| Crystal | Symmetry | Functional | E_g^dir − E_g (DD-r2SCANH) [eV] |
|---|---|---|---|
| IPZn2 | I-42d, #122 | DD-r²SCANH with spin-orbit coupling | 0.00 |
| wolframite-type NbO4Sc | P2/c, #13 | DD-r²SCANH with spin-orbit coupling | 0.05 |
| scheelite-type AgO4Re | - | DD-r²SCANH with spin-orbit coupling | 0.15 |
| IrNaSe2 | P-3m1, #164 | DD-r²SCANH with spin-orbit coupling | 0.13 |
| Ag2MgTe2 | P-3m1 | DD-r²SCANH with spin-orbit coupling | 0.08 |
| cubic spinel In2O4Zn | - | DD-r²SCANH with spin-orbit coupling | 0.02 |
| C2HfN4 | P2_1/c, #14 | DD-r²SCANH with spin-orbit coupling | 0.16 |
| O6TeTi2 | C2, #5 | DD-r²SCANH with spin-orbit coupling | 0.29 |